- NbW6Mo in P4/mmm, neutral Mo-on-Nb antisite, 32-atom cell: HSE average DOS within approximately ±0.4 eV of the Fermi level 0.317 states/eV per atom
- WNb₃CN₃ in P3m1, No. 156: SOGGA average DOS within approximately ±0.4 eV of the Fermi level 0.182 states/eV per atom
- Ba2UCoO6 in Fm-3m, Nb substituting for U, 1 in 4: HSE (remark: doubtful) average DOS within approximately ±0.4 eV of the Fermi level 0.170 states/eV per atom, electron spin polarization in an energy window around EF -99.85 %
- rock-salt GaTe in Fm-3m, Pt substituting for Ga, 1 in 27: HISS (remark: doubtful) average DOS within approximately ±0.4 eV of the Fermi level 0.345 states/eV per atom
- WRuO₅ in Pmma, No. 51: mBEEF average DOS within approximately ±0.4 eV of the Fermi level 0.247 states/eV per atom
- epsilon-tantalum nitride in P6̄2m, No. 189, Na_Ta (6-fold site), 1/18 substitution: r²SCAN average DOS within approximately ±0.4 eV of the Fermi level 0.166 states/eV per atom
- GaPt₃Sc₄ in R3̄m, No. 166, In_Ga, 1/4 substitution: BEEF-vdW average DOS within approximately ±0.4 eV of the Fermi level 0.680 states/eV per atom
- Nb5W in C2/m: HSE average DOS within approximately ±0.4 eV of the Fermi level 0.999 states/eV per atom
- Sr2Pd3ZnSi4 in P-4m2: HSE average DOS within approximately ±0.4 eV of the Fermi level 0.327 states/eV per atom
- Ni₃PdSe₆ in R3, No. 146, Pdᵢ⁰, 30-atom host supercell: TM average DOS within approximately ±0.4 eV of the Fermi level 0.595 states/eV per atom
- 1T-platinum diselenide, Y_Pt, 1/9 substitution: LDA average DOS within approximately ±0.4 eV of the Fermi level 0.261 states/eV per atom
- Al₈Cu₂IrRu in P422, No. 89: rSCAN average DOS within approximately ±0.4 eV of the Fermi level 0.406 states/eV per atom
- Ni₄TiZr₂Ge₄ in Immm, No. 71: GGA-PBEsol average DOS within approximately ±0.4 eV of the Fermi level 0.490 states/eV per atom, alloy formation enthalpy from the Immm parent compounds Zr₃Ni₄Ge₄ and Ti₃Ni₄Ge₄ 15.96 meV per atom
- Bi₃Ca₄Ba₂F₂ in I4/mmm, No. 139: vdW-DF3-opt1 average DOS within approximately ±0.4 eV of the Fermi level 0.571 states/eV per atom
- AlGa₂Fe₆ in C2/m, No. 12, Al_Ga⁰, 27-atom host supercell: r²SCAN average DOS within approximately ±0.4 eV of the Fermi level 0.395 states/eV per atom, electron spin polarization in an energy window around EF -31.62 %, total magnetization of the cell 45.41 μB, maximum atom-resolved spin moment 2.726 μB
- Ni₂HfSi₂ in P4/nmm, No. 129, Ti_Hf, 1/8 substitution: HSE average DOS within approximately ±0.4 eV of the Fermi level 0.342 states/eV per atom